DFT results

crystal & symmetry & case & theory & remark & result & measured \\
\hline
B2 Ca1 S4 & Cccm & $\mathrm{Sc_{Ca}}$, 1 out of 6 & PBE0 & - & theoretical widest gap near the Fermi level 1.985 eV; theoretical gap between filled and empty levels 1.878 eV; net spin moment of the cell 1 μB; largest spin moment on one atom 0.658 μB & - \\
Cu1 S3 Sn1 Y1 & Ama2 & - & optB88-vdW & - & volume 22 Å³ per atom & - \\
NbRh4Al5 & P4/mmm & Hf substituting for Nb, 1 in 4 & DFT (r2SCAN) & - & substitution energy -0.3 eV & - \\
Al1 As1 In3 N3 & P3m1 & $\mathrm{S_{As}}$, 1 out of 4 & DFT-PBEsol & - & density of states within about 0.4 eV of the Fermi level 0.056 states/eV per atom & - \\
Al2Se3 & Imm2 & (110) surface, 7.3 Å film & hybrid DFT (HSE06) & - & theoretical band gap 3.4 eV & bulk Al2Se3 (wurtzite, P63mc): band gap = 3.1 eV (298 K) \\
In1 Pd7 Sb2 & I4/mmm & - & DFT-PBEsol & - & volume 18 Å³ per atom & - \\
As1 Bi1 Sb2 Sc4 & P2/m & $\mathrm{Bi_{Sc}}$[0] (next to 1 As, 2 Bi and 3 Sb), 32-atom host supercell & HSE12 & - & density of states within about 0.4 eV of the Fermi level 0.102 states/eV per atom & - \\
Al3 Cu1 Ge2 Zr3 & P$\bar{6}$2m & $\mathrm{Ga_{Ge}}$, 1 out of 6 & DFT (LDA) & doubtful: it includes the strain energy of another functional's geometry & substitution energy 0.2 eV & - \\
Ba1 In2 Ir1 & Cmcm & - & BEEF-vdW & doubtful: it includes the strain energy of another functional's geometry & energy of formation -0.4 eV per atom & - \\
Na1 Nb1 O7 Sc1 V1 & P1 & - & DFT (r2SCAN) & - & energy of formation -3.0 eV per atom & - \\
Ag1 Co2 & P$\bar{3}$m1 & (10$\bar{1}$0)-oriented surface, 4.5 Å thick & hybrid DFT (HSE06) & - & theoretical band gap 0.0 eV & - \\
Ga3Al2N2Sb3 & Cm & (010) surface, 7.7 Å film & vdW-DF3-opt2 & - & theoretical band gap 1.0 eV & - \\